- rhombohedral MgSiP₂ [R3̄m]: PBE+D3(BJ) electronic density of states near the Fermi level (within about 0.2 eV) 0.383 states/eV per atom, average v_F 5.572 10⁵ m/s
- orthorhombic Ga [Cmce], (100) in-plane biaxial strain of +1.2%: PBE+rVV10L electronic density of states near the Fermi level (within about 0.2 eV) 0.216 states/eV per atom, strain energy 1.259 meV atom⁻¹, mean in-plane stress σ_∥ (positive = tensile) 0.805 GPa